DFT results

Task: estimate the DFT (r2SCAN) result for an O atom (bonded to 2 In and 1 Ga; 3.40 Å from the defect) at an O vacancy (charge +2; the missing O was bonded to 2 In and 2 Zn; nearest metals Zn at 2.1 Å, In at 2.3 Å, In at 2.4 Å, Zn at 2.6 Å and Ga at 3.2 Å) in amorphous InGaZnO$_{4}$ (remark: such values missed their lab check; a learned potential made the glass).
Answer: ¹⁷O quadrupolar coupling constant C_Q 4.70 MHz and EFG tensor asymmetry 0.38